Calculated properties

| Formula | Case | Theory | Remark | E$_{ads}$ (negative for stable adsorption) [eV] |
|---|---|---|---|---|
| Al(NMe2)3 adsorbed on bare RuAl(110) | coverage 1.00 × 10¹⁴ cm⁻², molecular state | vdW-DF2 | the same calculation in r2SCAN+rVV10 missed its lab check; counts from the monomer, though the vapour can be largely dimers | -1.57 |